Calculated properties

Mn4FeGe (Cmmm), (131) surface
functional: r²SCAN
E$_{surf}$: 1.65 J m⁻²

A15 V$_3$Ge(211) surface (#223)
functional: r²SCAN
E$_{surf}$: 2.39 J m⁻²

Hf$_3$SiC$_2$(10-10) surface (#194)
functional: r²SCAN
E$_{surf}$: 2.07 J m⁻²

W3Al2Si4 (C2), (13-1) surface
functional: r²SCAN
E$_{surf}$: 2.20 J m⁻²

LaNd$_2$Co(011) surface (#62)
functional: r²SCAN
E$_{surf}$: 0.79 J m⁻²

Li$_2$InBi(100) surface (#225)
functional: r2SCAN+rVV10
E$_{surf}$: 0.52 J m⁻²

ordered ZnTe$_{0.2}$Se$_{0.8}$(11-20) surface (#160)
functional: r²SCAN
E$_{surf}$: 0.36 J m⁻²

Ba$_3$ZnO$_4$(111) surface (#62)
functional: r²SCAN
E$_{surf}$: 0.54 J m⁻²

Cu2ZnIn2S5 (I-42d), (107) surface
functional: r2SCAN+rVV10
remark: may be polar
E$_{surf}$: 0.80 J m⁻²

Ti$_4$VO$_8$(1-10) surface (#1)
functional: r2SCAN+U+rVV10
remark: may be polar
E$_{surf}$: 1.07 J m⁻²

Pb2TeS (R-3m), (21-34) surface
functional: r2SCAN+rVV10
E$_{surf}$: 0.40 J m⁻²

La$_3$Ni$_3$Ga(010) surface (#63), non-spin-polarized
functional: r²SCAN
E$_{surf}$: 0.87 J m⁻²

La$_2$MgRh$_4$Ge$_3$(111) surface (#115)
functional: r²SCAN
E$_{surf}$: 1.32 J m⁻²

Ba$_3$MoN$_4$(021) surface (#61)
functional: r²SCAN
E$_{surf}$: 0.57 J m⁻²

Hf$_6$Cu$_7$Zn$_{16}$(331) surface (#225)
functional: r²SCAN
E$_{surf}$: 1.78 J m⁻²

La2TiPd9 (P4/mmm), (110) surface
functional: r²SCAN
E$_{surf}$: 1.45 J m⁻²

ZnAl$_2$SiN$_4$(101) surface (#121)
functional: r²SCAN
E$_{surf}$: 2.97 J m⁻²

CaAg$_2$Ga(211) surface (#62)
functional: r²SCAN
E$_{surf}$: 0.88 J m⁻²

CoNi(01-15) surface (#166)
functional: r²SCAN
E$_{surf}$: 2.54 J m⁻²

Sr$_3$Mg$_8$V(PO$_4$)$_8$(02-21) surface (#147)
functional: r²SCAN
E$_{surf}$: 0.61 J m⁻²

Sr$_2$F$_5$(010) surface (#72)
functional: r²SCAN
E$_{surf}$: 0.43 J m⁻²

Ge$_2$ON$_2$(010) surface (#36)
functional: r²SCAN
E$_{surf}$: 1.71 J m⁻²

Pd$_4$Ge(113) surface (#2)
functional: RPBE
E$_{surf}$: 1.02 J m⁻²

Ag2HgSnSeS3 (Cm), (11-1) surface
functional: r²SCAN
E$_{surf}$: 0.32 J m⁻²

Ce$_3$Rh$_4$(01-12) surface (#148)
functional: r²SCAN
E$_{surf}$: 1.16 J m⁻²

CuHgTe$_2$(211) surface (#122)
functional: r2SCAN+rVV10
E$_{surf}$: 0.42 J m⁻²

PtCuAl$_4$(001) surface (#123)
functional: r²SCAN
E$_{surf}$: 1.65 J m⁻²

VW$_4$Mo$_4$(111) surface (#69)
functional: r²SCAN
E$_{surf}$: 3.43 J m⁻²

NiAs-type PtBi (P63/mmc), (20-21) surface
functional: r²SCAN
E$_{surf}$: 0.78 J m⁻²

diselenium pentoxide(10-2) surface (#14)
functional: r2SCAN+rVV10
E$_{surf}$: 0.22 J m⁻²

Ca6SnO8 (Fm-3m), (111) surface
functional: r²SCAN
E$_{surf}$: 1.64 J m⁻²

LiLa12Ag3Ge4S28 (P3), (11-22) surface
functional: r²SCAN
E$_{surf}$: 0.69 J m⁻²